Calculated properties

[r²SCAN-D4/SMD//B3LYP-D4] the aqueous cleavage of the Zr-O bond of Zr(OH)3-OZr(OH)3 (a cluster model of ZrO2) by H3PO4, 3 further explicit waters, etchant at 1 mol/L, an alternative to the lowest path found, a path on which the metal first binds the new group (remark: this method missed its lab check; rough, as a constrained structure stands in for a saddle; the metal has fewer neighbors than in many solids, so may react far more easily than its film; the metal may hold too few waters; ωB97M-V's barriers on metals are below measured ones; forms with a further bridge, which can be much lower, were left out): effective activation Gibbs energy at 25 °C (maximum rise above the lowest preceding minimum, reactants included) = 61.9 kJ/mol
[PBE0-D3(BJ)/SMD//B3LYP-D4] aqueous cleavage of the Si-O bond of Si(CH3)2(OSi(CH3)3)-OSi(CH3)3 by acid hydrolysis with H3O⁺, associative alternative to the lowest reaction path identified, at 1 M etchant with 3 more explicit waters (remark: this method missed its lab check; probably too high, as the hydronium must stay beside the bond): effective activation Gibbs energy at 25 °C (maximum rise above the lowest preceding minimum, reactants included) = 96.1 kJ/mol
[r²SCAN-D4/SMD//B3LYP-D4] aqueous-phase, H2PO4⁻-mediated Si–N hydrolysis of the SiN_x cluster model Si(NH2)3-N(SiH3)2, explicit solvation by 3 further H2O, 1 mol dm⁻³ etchant, by an associative mechanism (remark: this method missed its lab check; probably overstates the barrier, as another protonated group would leave first; a lower path may exist; ωB97M-V's Si-N barriers are far below those from measured etch rates): largest free energy barrier at 25 °C measured from the reactants or any preceding on- or off-pathway minimum = 123.4 kJ/mol, log10 of the Eyring rate constant per bond (s⁻¹) at 25 °C and 1 M etchant = -8.8
[r²SCAN-D4/SMD//B3LYP-D4] aqueous-phase Si–N bond scission via acidic hydrolysis with H3O⁺ at the SiF2-NH site of a SiF2NH(SiH2NH)2 ring cluster representing silicon nitride, 3 additional explicit water molecules, 1 M etchant, associative mechanism, second alternative to the lowest pathway found (remark: this method missed its lab check; rough, as a constrained structure stands in for a saddle; ωB97M-V's Si-N barriers are far below those from measured etch rates): effective activation Gibbs energy at 25 °C (maximum rise above the lowest preceding minimum, reactants included) = 67.1 kJ/mol
[ωB97M-V/C-PCM//B3LYP-D4] aqueous InCl2(H2O)-SbH2 + H3PO4 reaction (In–Sb cleavage, InSb cluster model), 3 extra explicit H2O, [etchant] = 1 M, incoming ligand coordinates to the metal first (remark: this method missed its lab check; the metal has fewer neighbors than in many solids, so may react far more easily than its film; the metal may hold too few waters; ωB97M-V's barriers on metals are below measured ones): effective activation Gibbs energy at 25 °C (maximum rise above the lowest preceding minimum, reactants included) = 116.3 kJ/mol, log10 of the Eyring rate constant per bond (s⁻¹) at 25 °C and 1 M etchant = -7.6
[ωB97M-V/C-PCM//B3LYP-D4] the aqueous cleavage of the Ga-P bond of GaCl2(H2O)-PH2 (a cluster model of GaP) by HF, 3 further explicit waters, etchant at 1 mol/L, an alternative to the lowest path found, a path on which the metal first binds the new group (remark: this method missed its lab check; the metal has fewer neighbors than in many solids, so may react far more easily than its film; the metal may hold too few waters; ωB97M-V's barriers on metals are below measured ones): effective activation Gibbs energy at 25 °C (maximum rise above the lowest preceding minimum, reactants included) = 51.0 kJ/mol
[ωB97M-V/C-PCM//B3LYP-D4] cleavage of the Si–Cl bond in the SiH(SiH3)2–Cl cluster model of halogen-etched silicon by OH⁻ in aqueous solution, direct mechanism with no adduct intermediate, 3 additional explicit waters, etchant concentration 1 mol/L (remark: this method missed its lab check; rough, as its top isn't a saddle): effective activation Gibbs energy at 25 °C (maximum rise above the lowest preceding minimum, reactants included) = 39.2 kJ/mol, log10 of the Eyring rate constant per bond (s⁻¹) at 25 °C and 1 M etchant = 5.9
[ωB97M-V/C-PCM//B3LYP-D4] the aqueous cleavage of the Si-O bond of Si(OSi(OH)3)2F-OSi(OH)3 (a cluster model of SiO2) by F⁻, 3 further explicit waters, etchant at 1 mol/L, associative path (remark: this method missed its lab check): effective activation Gibbs energy at 25 °C (maximum rise above the lowest preceding minimum, reactants included) = 72.4 kJ/mol, log10 of the Eyring rate constant per bond (s⁻¹) at 25 °C and 1 M etchant = 0.1